First-principles data

DFT (PBEsol) predicts that Ca2RuNbO6 [P4/mmm] (at 1.5 GPa) has a lattice constant a of 5.531 angstrom, a unit cell dimension c of 3.907 angstrom, a ρ_calc of 5.143 g/cm^3, a nearest-neighbor distance averaged over all atoms of 2.107 angstrom and an avg. NN distance at the Ca site (12 neighbors) of 2.764 angstrom.
r2SCAN meta-GGA predicts that Ge3Si3N8 [P-6] has a lattice constant a of 7.824 angstrom, a unit cell dimension c of 2.991 angstrom, a ρ_calc of 4.338 g/cm^3 and a nearest-neighbor distance averaged over all atoms of 1.762 angstrom.